Computed values

PBEsol gives yttrium–titanium co-doped tetragonal Hf₀.₅Zr₀.₅O₂ (P42/nmc), on 12.5% and 6.25% of cation sites respectively, with 3.12% of O sites vacant as compensation (relaxed lattice parameters and positions (zero stress), one Hf₁₃Zr₁₃Y₄Ti₂O₆₂ SQS, no configurational averaging) (remark: not checked against measurements; the tetragonal cell is distorted, and is tetragonal only on average) a one third of the trace of the optical dielectric tensor of 5.23.
r2SCAN+rVV10 gives MoCl5 adsorbed on disordered RuO₂ layer on Ru(0001), with 3.8 OH per nm² (a model of ruthenium's native oxide) (slab cell with a surface area of 1.57 nm²) (remark: includes a change of the surface's moments; includes a rearrangement of the surface; one patch of a glass that a learned potential made) a d_min(Mo_molecule–O_surface) of 1.87 angstrom, a d_min(Cl_molecule–Ru_surface) of 2.32 angstrom, a d_min(Cl_molecule–H_surface) of 2.20 angstrom, a maximum relative elongation of the molecule's Mo–Cl bonds on adsorption of 16 % and a sum of the Bader net atomic charges over the adsorbed molecule of -0.17 e.
DD-RSH-CAM predicts that a Si(N) center in hexagonal boron nitride (remark: this method missed its lab check) has a transition level (+3/+1) above E_v of 0.91 eV, a transition level (+3/+1) below E_c of 5.82 eV, a donor level (+1/0) above E_v of 2.69 eV, a donor level (+1/0) below E_c of 4.04 eV, an acceptor level (0/-1) above E_v of 3.70 eV and an acceptor level (0/-1) below E_c of 3.03 eV. As measured, BN (h-BN, P63/mmc) has a defect level below the conduction band of 1.2 eV (film, for Si, donor, approximate, measured above 700 K, temperature-dependent resistivity). As measured, BN (hexagonal, P63/mmc) has a defect level below the conduction band of 1.2 eV (film, for Si, donor, measured above 700 K, temperature-dependent resistivity).
PBE0-D3(BJ)//ωB97X-D3(BJ) gives gaseous Ge2H4 (name: digermene) (remark: not checked against measurements) a first adiabatic ionization energy of 7.76 eV, a VEA of 0.63 eV, an AEA of 1.59 eV and a VDE of the anion of 1.92 eV.
PBEsol predicts that the P21/c monoclinic phase of HfO₂ with Nd dopants at 18.8% of cation sites and charge-neutralizing O vacancies at 4.69% of sites (relaxed lattice parameters and positions (zero stress), one Hf₂₆Nd₆O₆₁ SQS, no configurational averaging) (remark: not checked against measurements; the polar phase is strongly distorted) has a relative energy (polar Pca2_1 phase = 0) of -3.8 meV per formula unit.
PBEsol ΔSCF on r2SCAN+rVV10 geometries predicts that a Cl atom (bonded to Al; accepting an H bond from O) of intact adsorbed AlMe2Cl on 4H-SiC(0001), with one OH on each top Si atom (coverage 1.02 per nm²) (remark: its lab check passed, but had no case like this; an idealized termination) has a Cl 2p3/2 core-level binding energy (CLBE, from the surface's pre-adsorption vacuum level, aligned to one measured peak) of 203.27 eV.
LAK on r2SCAN geometries gives an O atom (bonded to 2 Ga and 1 Zn at 1.82 to 2.10 Å) in a-InGaZnO₄ (low density, 4.75 g/cc) (no defects, quench #4) (remark: such values missed their lab check; a learned potential made the glass) a ¹⁷O quadrupole coupling C_Q (eQV_zz/h) of 4.94 MHz.
rev-vdW-DF2//r2SCAN+rVV10 predicts that the reaction O-H* + Ru(tmm)(CO)3 → O-Ru(CO)3(tmm·H)* (Ru(tmm)(CO)3 = tricarbonyl(trimethylenemethane)ruthenium) at a full inhibitor layer of butanoic acid (bound by nPrCOOH + OH* → C4H7O2* + H2O; 3.4 per nm²), less one molecule per cell, on OH-terminated amorphous SiO₂ (4.1 OH nm⁻²) (slab cell with a surface area of 1.45 nm²) (remark: not checked against measurements; an unconfirmed saddle; one patch of a glass that a learned potential made; the slab has a lower form) has an E_TS relative to the separated reactants of 0.47 eV, an activation barrier relative to the adsorbed state of 1.02 eV and a ΔE_TS = E_TS(with inhibitor) − E_TS(without inhibitor), best site on each surface of 0.24 eV.